Calculated properties

crystal	space group	case	theory	remark	result
the aqueous cleavage of the Si-N bond of Si(NH2)2F-NHSiH3 (a cluster model of silicon nitride) by OH⁻	-	6 further explicit waters, etchant at 1 mol/L, associative path	LC-ωPBE-D3(BJ)/SMD//B3LYP-D4	this method missed its lab check; in ωB97M-V/SMD it lies below a neighboring minimum, so is no barrier from that side	Gibbs free energy change from the isolated reactants to the third transition state (coupled Si-N cleavage and H transfer) at 25 °C 5.7 kJ/mol
Ga grain-boundary diffusion in the (10-12)[1-210] symmetric tilt GB of HCP Ru	-	-	DFT-PBEsol	the same calculation in r2SCAN missed its lab check	migration energy of the Ga–vacancy pair on Ru sites along [1-210] 2.31 eV; migration energy of the Ga–vacancy pair on Ru sites along [10-1-1] 2.75 eV; migration activation energy E_m of interstitial(cy) Ga parallel to [1-210] 0.77 eV
cubic diamond (C)	-	N_C-Si_C complex, charge 0, spin 1/2, about Cs symmetry, nucleus: C with 4 C at 1.49 to 1.55 Å, 1.49 Å from the atom with the most spin	DD-PBE0 on HSE06 geometries	-	¹³C Fermi contact term a -15.8 MHz; dipolar part of the ¹³C hyperfine interaction, (A∥ − A_iso)/2 0.86 MHz; spin density integrated over the atom's Voronoi cell -0.005 electrons
the reactant complex of the gas-phase protolysis Ga(OH)F2 + H2O → Ga(OH)2F + HF	-	singlet	ωB97X-D3(BJ)	-	H–F separation for the bond created by the reaction 2.53 Å; Mayer bond order of the H–F bond formed in the reaction 0.00
acetylacetone (enol) adsorbed on hydroxylated monoclinic ZrO2(-111), with 2.3 terminal OH, 2.3 bridging OH and 2.3 H2O per nm²	-	coverage 0.75 per nm², reacted: split into C5H7O2 (on Zr) and H (on O), 1 O-H bond opened	ωB97M-V//r2SCAN+rVV10	not checked against measurements; other products may be lower	reactive adsorption energy from the gas (negative if exothermic) -1.55 eV
InGaZnO4 in the amorphous phase	-	In atom (neighbours O at 2.13, 2.18, 2.20 and 2.33 Å; nearest metal Zn at 3.07 Å; 2.33 Å from the defect) with the most spin in its sphere at an O vacancy with one H 2.5 Å away (charge 0; as H on metal; the missing O was bonded to 2 In and 2 Zn; the metals nearest to the vacant site are In at 2.3 Å, Zn at 2.4 Å, Zn at 2.4 Å, In at 2.8 Å and Zn at 2.9 Å)	HSE06 on r2SCAN geometries	not checked against measurements; a learned potential made the glass; it may ionize in a larger cell; this method's Ga and In couplings were 30 to 70% too small in two measured radicals; the isotropic part lacks core polarization; this form is never the stable one in HSE06	¹¹⁵In Fermi contact hyperfine coupling 5976 MHz; smallest-magnitude principal value of the ¹¹⁵In hyperfine tensor 5938 MHz; second-strongest principal hyperfine coupling to the indium-115 nucleus 5945 MHz; principal ¹¹⁵In hyperfine coupling constant of greatest magnitude 6044 MHz
H2F3⁻-induced splitting of the Si–N bond of the water-solvated silicon nitride cluster Si(NH2)F2-NHSiH3	-	1 M etchant, 3 more waters treated explicitly, associative channel	PBE0-D3(BJ)/SMD//B3LYP-D4	this method missed its lab check	free energy of the pre-reaction complex with respect to the isolated reactants at 25 °C 26.1 kJ/mol; free energy of TS1 (Si–F formation with H transfer) relative to the isolated reactants at 25 °C 36.4 kJ/mol; G(first intermediate, adduct) − G(separated reactants) at 25 °C 2.2 kJ/mol; relative Gibbs energy of TS2 (3 H transfers, 25 °C, separated reactants = 0) 10.6 kJ/mol; Gibbs free energy of the second intermediate (adduct) relative to the separated reactants at 25 °C -38.7 kJ/mol; G(TS3, Si-O forming) − G(separated reactants) at 25 °C -4.6 kJ/mol
(101) surface of α-cristobalite SiO2 with 4.9 Q³ silanols/nm²	-	band of the rock of CH3 bonded to In (mixed with the motion of the slab's own bonds; 3 modes per cell) at the reacting site after the step O-SiMe3* + InMe3 → O-InMe2* + SiMe4 (earlier: SiMe3(NMe2) binds at O-H and loses NMe2 as HNMe2), cell area 1.6 nm²	r2SCAN+rVV10	such values missed their lab check in r2SCAN+rVV10; the product may have lower forms; less sure, as it couples to atoms that were held	intensity-weighted mean harmonic frequency 736 cm-1; ω_harm (D in place of H) 561 cm-1
amorphous ternary oxide containing indium and zinc in a mole ratio of 2 to 1	-	O atom (of a hydroxyl; neighbours In at 2.16 Å (which has 6 O), In at 2.17 Å (5 O), In at 2.33 Å (5 O); H at 0.990 Å; 0.99 Å from the defect) at interstitial H (charge +1; as a hydroxyl; nearest metals In at 2.6 Å, In at 2.6 Å, In at 2.7 Å, Zn at 2.8 Å and Zn at 2.9 Å)	LAK with a full core hole on r2SCAN geometries	such values missed their lab check; a learned potential made the glass	defect-induced shift of the same atom's O K-edge onset 2.27 eV; O K-edge absorption centroid shift relative to the same atom without the defect 1.06 eV
hexagonal La2O3	-	Sr_La, μ_tot(q = +1) = 2 μB, μ_tot(q = 0) = 1 μB	HISS	the same atoms are lower as another defect; such values missed their lab check	classical (Franck-Condon) emission energy for radiative electron capture at charge +1 3.80 eV
clean GaN(10-10) slab	-	C atom (in C2H5Al; bonded to 3 H and C) of reacted AlEt3 (split into C2H5Al (on Ga and N) and 2 × C2H5 (on Ga)), θ = 1.01 nm⁻²	PBEsol ΔSCF on r2SCAN+rVV10 geometries	not checked against measurements; other products may be lower	C 1s XPS chemical shift vs. C bonded to 3 H and one C in gaseous triethylaluminium -0.25 eV
orthorhombic HfO2	Pca21	Vac_Hf-H_i complex, charge -1, C1 symmetry, local vibrational mode: the 2nd highest of 3, a bend or wag of H across its bond to O	PBEsol at r2SCAN's lattice	-	harmonic vibrational frequency 1017 cm-1
zinc-blende GaAs	F-43m	W on Ga's site, charge +1, spin 1, about Td symmetry	PBEsol on HSE06 geometries	-	summed spin population Σρ(As) 0.24 electrons; summed spin population Σρ(Ga) 0.34 electrons; summed spin population Σρ(W) 1.41 electrons
2H-AlN	-	Hf_Al-Hf_Al complex, charge 0, spin 1, about Cs symmetry, nucleus: Al with 4 N at 1.88 to 1.91 Å, 3.04 Å from the atom with the most spin	r2SCAN on HSE06 geometries	the ground state is unsure; the isotropic part lacks core polarization	a_iso(²⁷Al) 2.92 MHz; ²⁷Al dipolar hyperfine coupling b (A_∥ = a_iso + 2b) 2.16 MHz
aqueous reaction Si(OH)3(N(CH3)(SiH3)) + H3PO4 → SiH3(NHCH3) + Si(OH)3(OP(O)(OH)2)	-	solutes in molecular (undissociated) form, 1 M in pure water, implicit solvation only	LC-ωPBE-D3(BJ)/SMD//B3LYP-D4	checked against only a few measurements	Δ_rG(25 °C) -35.3 kJ/mol
β-Ga2O3	C2/m	Ge on Ga's site next to N on O's site, charge +1, spin 1/2, on the Ga site with 4 O at a mean 1.84 Å and the O site with 3 Ga at a mean 1.87 Å, about C1 symmetry, nucleus: Ga with 5 O at 1.94 to 2.09 Å and 1 N at 2.01 Å, 2.01 Å from the atom with the most spin	r2SCAN on HSE06 geometries	the isotropic part lacks core polarization; in a test radical the isotropic part was over 25% off the all-electron value	isotropic hyperfine parameter a(⁶⁹Ga) -82.4 MHz; anisotropic part (A∥ − a_iso)/2 of the ⁶⁹Ga hyperfine interaction -1.64 MHz